PBE0-D3(BJ)//ωB97X-D3(BJ) run on pre-reaction complex of the gas-phase silylation Al(CH₃)₂Cl + SiH₂Cl₂ → Al(SiHCl₂)(CH₃)Cl + CH₄, singlet spin state (remark: not checked against measurements) finished: enthalpy at 298 K relative to the separated reactants = -33.4 kJ/mol
HSE06 run on D022 VNi₃ (I4/mmm, No. 139) (remark: not checked against measurements; this method has a lower state, which isn't used) finished: product ρλ of resistivity and mean free path (constant mean free path, along a) = 12.0 ×10⁻¹⁶ Ω m², product ρλ of resistivity and mean free path (constant mean free path, along c) = 13.6 ×10⁻¹⁶ Ω m², product ρλ of resistivity and mean free path (constant mean free path, averaged over directions) = 12.5 ×10⁻¹⁶ Ω m²
binary-encounter-Bethe (BEB) theory on Hartree-Fock orbitals with an ωB97M-V threshold run on gaseous Fe(CO)3, name: tricarbonyliron (remark: not checked against measurements; Hartree-Fock's electronic state may differ from DFT's) finished: peak total electron-impact ionization cross section = 10.5 Å², electron energy at the peak of the ionization cross section = 100 eV
ωB97X-D3(BJ) run on gaseous LaS⁻, singlet, anion of: lanthanum monosulfide finished: Hirshfeld charge on the La atom = -0.30 e, Hirshfeld charge on the S atom = -0.70 e
ωB97X-D3(BJ) run on intermediate of the gas-phase ligand exchange Rh(CH2CHCHCH2)Cp + AlH3 → RhH(CH2CHCHCH2) + AlH2Cp, spin singlet, original and newly formed bonds coexisting finished: Al-C distance (bond that the reaction forms) = 2.04 Å, Al-C Mayer bond order (bond that the reaction forms) = 1.01
CCSD(T)//ωB97X-D3(BJ) run on gas-phase dissociative electron attachment e⁻ + HfH(vinyl)3 → HfH(vinyl)2⁻ (rearranged) + C2H3 (remark: not checked against measurements) finished: thermochemical threshold energy at 0 K = 2.99 eV
PBEsol (partly with r²SCAN force constants) + T-matrix and Boltzmann transport run on β-Si3N4 (P63/m), P on N's site, 6h N site, charge +1, 1 unpaired electron, no free-carrier scattering, 1e20 defects/cm³, averaged over directions (remark: the same calculation in r2SCAN missed its lab check on dopants that give free carriers; the defect's scattering is probably a little low; leaves out scattering by the defect's spin or reorientation; this method makes the pure crystal's conductivity far too high; rough, as an atom is too loosely held to be harmonic) finished: added thermal resistivity at 300 K = 9.7 m K/kW
RPBE//rev-vdW-DF2 run on IrCl₃* + SiI₃* → IrCl₂* + SiClI₃* on the Si-terminated IrSi(011) surface (b < a < c) (remark: a bond is so stretched that an adsorbate may be little more than its pieces; a lower path, on which other bonds change too, may exist; the barrier may be far too high, as the path may not begin at the reactant's lowest pose; further bonds break past the saddle) finished: activation barrier from the separately adsorbed reactants = 1.15 eV
ωB97M(2)//PBE0-D3(BJ) run on gas-phase reaction Nb((CH3)3CN)(N(CH3)2)3 → Nb((CH3)3CN)(N(CH3)2)2 + N(CH3)2 (remark: not checked against measurements) finished: reaction enthalpy at 298 K = 353.1 kJ/mol
LAK + defect scattering theory run on cubic rhodium (Fm3̄m, No. 225), substitutional zirconium (Zr_Rh) finished: residual resistivity in the dilute limit = 2.81 μΩ cm per at.%
RPBE ΔSCF on r²SCAN+rVV10 geometries run on clean RuAl(110), surface Al atom (bonded to 6 Ru and 3 Al, and to C and Mo of the adsorbate; level with the adsorbate-free surface's top heavy atom; one of 2 alike) beside intact adsorbed Mo(CO)6, at a coverage of 1.00/nm² (remark: its lab check passed, but had no case like this; at best metastable, as a reacted form is lower) finished: core-level Al 2p3/2 binding-energy shift (relative to the substrate's own line) = 0.50 eV
HSE06 on r²SCAN geometries run on amorphous In-Ga-Zn oxide (In:Ga:Zn = 2:1:2), Zn atom (bonded to 4 O at 1.93 to 2.10 Å), defect-free, quenched sample 2 (remark: such values missed their lab check; a learned potential made the glass) finished: quadrupole coupling C_Q of ⁶⁷Zn = -17.5 MHz
optB88-vdW//rev-vdW-DF2 run on self-adatom on Ir(211) precovered with 16.4 B atoms nm⁻², supercell area of 1.09 nm² (remark: the same calculation in rev-vdW-DF2 missed its lab check on clean surfaces; the surface itself rearranges; an adsorbed state may be short-lived) finished: formation energy (against Ir(s)) = -0.13 eV, change in adsorption energy from the clean surface (positive if weaker) = -0.62 eV
HSE06 on r²SCAN geometries run on amorphous InGaZnO4 (cooled at 3 K/ps), Zn atom (neighbours O at 1.89, 1.93, 2.09 and 2.23 Å; nearest metal Zn at 2.91 Å; 2.14 Å from the defect) at an O vacancy (charge +2; the missing O was bonded to 1 In, 1 Ga and 2 Zn; nearest metals Zn at 2.1 Å, Zn at 2.2 Å, Ga at 2.2 Å, In at 2.3 Å and Ga at 2.9 Å) (remark: such values missed their lab check; a learned potential made the glass) finished: quadrupole coupling C_Q of ⁶⁷Zn = -31.5 MHz, field-gradient asymmetry η = 0.59
PBE0-D3(BJ)//ωB97X-D3(BJ) run on the gas-phase dissociative ionization e⁻ + GaH2(NH3) → GaH2⁺ + NH3 + 2 e⁻ (remark: not checked against measurements) finished: thermochemical threshold energy at 0 K = 7.76 eV
ωB97M-V//ωB97X-D3(BJ) run on gas-phase dissociative ionization e⁻ + WCl5(SMe2) → WCl4(SMe2)⁺ + Cl + 2 e⁻ (remark: not checked against measurements) finished: thermochemical threshold energy at 0 K = 10.15 eV
ωB97M-V//ωB97X-D3(BJ) run on removal of one neutral fluorine atom from gaseous ReOF⁻ to leave ReO⁻ (remark: not checked against measurements) finished: dissociation energy at 0 K = 6.51 eV
HSE06 on r²SCAN+rVV10 geometries run on slab model of the orthorhombic Pca21 HfO₂ (001) surface (free-standing, 6 cation layers), polar axis along c, uptake of 1 H₂O per face per 26 Å² cell, face polarity as cut (remark: not checked against measurements) finished: energy of the crystal that it was cut from relative to the bulk monoclinic (P21/c) phase = 72.4 meV per cation
transition-state theory with Eckart tunneling on PBE0-D3(BJ)//ωB97X-D3(BJ) run on gas-phase protolysis Ir(MeCp)(cod) + CH3OH → Ir(CH3O)(cod) + MeCpH, MeCpH: 1-methylcyclopentadiene, cod: 1,5-cyclooctadiene (remark: the same calculation in ωB97M-V missed its lab check on rates; part of the path wasn't followed, so the barrier may be higher) finished: log10 of the rate constant in cm³ molecule⁻¹ s⁻¹ (100 °C, high-pressure limit) = -34.1, log10 of the rate constant in cm³ molecule⁻¹ s⁻¹ (200 °C, high-pressure limit) = -28.5, log10 of the rate constant in cm³ molecule⁻¹ s⁻¹ (300 °C, high-pressure limit) = -25.0, log10 of the rate constant in cm³ molecule⁻¹ s⁻¹ (400 °C, high-pressure limit) = -23.0
r2SCAN run on orthorhombic KAu₃Sn₃ (Pmmn, No. 59), r²SCAN geometry, a < b < c setting finished: mean Fermi velocity = 7.55 ×10⁵ m/s
rev-vdW-DF2//PBE0-D3(BJ) run on gas-phase reaction Al(CH3CH(CH3)O)(N(CH3)2)2 → Al(N(CH3)2)2 + CH3CH(CH3)O (remark: not checked against measurements) finished: reaction enthalpy at 298 K = 454.1 kJ/mol
r²SCAN+rVV10//rev-vdW-DF2 run on H/CoSi₂(111) adlayer system with atomic H on the Si termination, supercell area of 1.12 nm² (remark: not checked against measurements) finished: mean formation energy per adsorbate (21.5 per nm², against H2(g)) = -0.19 eV, mean formation energy per adsorbate (23.3 per nm², against H2(g)) = -0.13 eV
r²SCAN+rVV10 run on otherwise H-covered Si(001)-2×1 with rebonded SB steps, reaction SbCl3(g) → SbCl2* + Cl* (dissociative adsorption) at two neighbouring rebonded atoms at a step's foot (bare Si and bare Si), 4.73 nm² cell finished: length of the new Sb-Si bond in the product = 2.64 Å, length of the new Cl-Si bond in the product = 2.10 Å
HISS run on oxygen vacancy in amorphous In–Ga–Zn–O (In:Ga:Zn = 3:1:2), 168-atom supercell, sample 3, E_F at the CBM, referenced to ½O₂ (remark: a learned potential made the glass; not checked against measurements) finished: formation energy at the most stable site (charge +2) = 2.88 eV, formation energy at the most stable site (charge 0) = 2.80 eV